We ran rev-vdW-DF2//r2SCAN+rVV10 on a neutral Be atom on In's site in clean InP(110) (1.47 nm² cell) (remark: r2SCAN+rVV10 missed its lab check; may include the trapping of the dopant's carrier) and found that its E(top layer) − E(layer 6) is 0.14 eV, its E_seg(6→2), negative = favourable is 0.08 eV, its energy change on moving the atom from the sixth layer to the third layer is -0.02 eV and its energy of the atom in the fourth layer relative to the sixth layer is -0.02 eV.

When a neutral Zn atom on In's site in clean InAs(110) (1.57 nm² cell) is calculated with RPBE//r2SCAN+rVV10 (remark: r2SCAN+rVV10 missed its lab check), the E(top layer) − E(layer 6) is 0.11 eV, the E_seg(6→2), negative = favourable is 0.12 eV, the energy change on moving the atom from the sixth layer to the third layer is 0.03 eV and the energy of the atom in the fourth layer relative to the sixth layer is 0.01 eV.

When a neutral Se atom on As's site in unpassivated clean InAs(110) surface (1.57 nm² cell) is calculated with RPBE//r2SCAN+rVV10 (remark: r2SCAN+rVV10 missed its lab check; may include the trapping of the dopant's carrier), the E(top layer) − E(layer 6) is -0.36 eV, the E_seg(6→2), negative = favourable is -0.05 eV, the energy change on moving the atom from the sixth layer to the third layer is 0.06 eV and the energy of the atom in the fourth layer relative to the sixth layer is 0.00 eV.

When a neutral Si atom on Sb's site in unpassivated clean InSb(110) surface (1.80 nm² cell) is calculated with rev-vdW-DF2//r2SCAN+rVV10 (remark: r2SCAN+rVV10 missed its lab check), the E(top layer) − E(layer 6) is 0.56 eV, the E_seg(6→2), negative = favourable is 0.06 eV, the energy change on moving the atom from the sixth layer to the third layer is 0.07 eV and the energy of the atom in the fourth layer relative to the sixth layer is 0.00 eV.